Al4 As3 F3(010) surface in Cm, 7.9 Å thick film | HSE06@PBE | calculated lowest direct bandgap 2.638 eV